We ran r2SCAN+rVV10 on In/Nb co-substituted Hf0.5Zr0.5O2 (monoclinic, P21/c) with cation fractions of 12.5% and 12.5%, respectively (fully relaxed Hf12Zr12In4Nb4O64 supercell, one special quasi-random structure) (remark: not checked against measurements) and found that its bulk modulus (Voigt–Reuss–Hill average) is 161 GPa and its polycrystalline shear modulus in the Hill approximation is 89 GPa. We ran DFT (r2SCAN) on a periodically ordered alloy containing 1 Sc_Ga per 2 Ga lattice sites in gallium nitride in P63mc (wurtzite-type, uncharged GaScN2 cell in space group P3m1 with full (0001) monolayers of Sc, [0001] tensile loading with all other stresses relaxed to zero) and found that its deformation energy ΔE at 15% strain in tension is 151.5 meV atom⁻¹, its deformation energy ΔE at 17.5% strain in tension is 201.9 meV atom⁻¹, its deformation energy ΔE at 18.9% strain in tension is 230.7 meV atom⁻¹, its deformation energy ΔE at 20% strain in tension is 253.9 meV atom⁻¹, its deformation energy ΔE at 21.2% strain in tension is 279.7 meV atom⁻¹ and its deformation energy ΔE at 22.5% strain in tension is 304.7 meV atom⁻¹. We ran HSE06 + one-dimensional multiphonon theory on Mn on Ga's site in InGaZnO4 in P2/m (with its cations ordered, net spin 3 μB at charge +1 and 4 μB at charge 0) (remark: other routes probably dominate; such values missed their lab check badly, and real capture can be far faster) and found that its hole-capture cross section of the 0 charge state at 150 K, direct multiphonon process is 2.9e-17 cm², its hole-capture cross section of the 0 charge state at 450 K, direct multiphonon process is 1.2e-17 cm², its direct multiphonon hole capture coefficient at 300 K for the defect in charge state 0 is 1.4e-10 cm³/s and its thermal activation energy of σp near 300 K, hole capture by the defect in charge state 0 is -0.02 eV. When the reaction MoCp(CO)(NO)* → MoCp(CO)* + NO* on Mo(110) is calculated with rev-vdW-DF2 (remark: this method puts whole depositions too far uphill; close to its periodic image, so may depend on the cell's size), the energy of reaction with all species adsorbed separately is 0.44 eV. When Yb-substituted polar orthorhombic HfO2 with Yb on 12.5% of cation sites and 3.12% of the O sites vacant to compensate it (zero stress, single Hf28Yb4O62 SQS, homogeneous polarization switching via Pbcm, O ions crossing the cation planes) is calculated with r2SCAN+rVV10 (remark: this method missed its lab check; real films switch at far lower fields), the intrinsic coercive field for forward switching, from the steepest slope of the energy path is 24.4 MV/cm and the intrinsic coercive field from max. dE/dP along the path, backward switching is 32.3 MV/cm. When HF attack on a Si(OSiH3)2Cl-OSiH3 cluster representing SiO2 with Si–O bond rupture in aqueous medium (with 3 extra explicit water molecules and 1 M etchant, via an associative route) is calculated with ωB97M-V/SMD//B3LYP-D4 (remark: this method missed its lab check; a structure keeps a stray imaginary mode), the relative Gibbs energy of the adduct INT2 (25 °C, separated reactants as zero) is 42.2 kJ mol⁻¹. When the gas-phase silylation SiH2Cl2 + SiH2Cl2 → SiHCl2SiHCl2 + H2 is calculated with ωB97X-D3(BJ), the H-Si distance (reacting bond in the reactant) is 1.47 Å, the H-Si Mayer bond order (reacting bond in the reactant) is 0.94 and the Hirshfeld charge on the Si in the reactant is 0.35 e. When wurtzite-structure Al0.75Sc0.25N with 2.08% of its cation sites occupied by Lu (fully relaxed Al35Sc12LuN48 supercell, one special quasi-random structure) is calculated with DFT-PBEsol, the open-circuit LA velocity along c, vL^D is 8.71 km s⁻¹. When AsH2(CF3) → AsH(CF3) + H (gas phase) is calculated with CCSD(T)//ωB97X-D3(BJ) (remark: not checked against measurements), the bond strength (BDE, 0 K) is 3.13 eV. We ran a collision-limit estimate on ωB97M(2)//PBE0-D3(BJ) on the gas-phase reaction SnPhCl3 → SnCl3 + Ph (remark: not checked against measurements) and found that its log10 of the upper limit to the high-pressure-limit rate constant (s⁻¹) at 200 °C is -17.3, its log10 of the upper limit to the high-pressure-limit rate constant (s⁻¹) at 300 °C is -10.9 and its log10 of the upper limit to the high-pressure-limit rate constant (s⁻¹) at 400 °C is -6.5. When near-interfacial V_O defect with one Cl atom added, a-Al2O3 on a-InGaZnO4 (6.4 Å from interface 1 on the amorphous InGaZnO4 side) is calculated with HISS (remark: one site in one model; a metastable level in HSE06; includes a wider rearrangement of the stack; the same calculation in HSE06 missed its lab check), the E(+3/+2) − EV, with EV of amorphous InGaZnO4 is 1.49 eV and the E(+2/+1) − EV, with EV of amorphous InGaZnO4 is 1.35 eV. When Li and Al co-doped wurtzite ZnO (16.7% and 16.7% of cation sites, respectively) (fully relaxed Zn32Li8Al8O48 supercell, one special quasi-random structure) is calculated with r2SCAN+rVV10, the average AIM (Bader) charge of Zn is 1.28 e, the average AIM (Bader) charge of Li is 0.89 e, the average AIM (Bader) charge of Al is 2.56 e and the average AIM (Bader) charge of O is -1.43 e.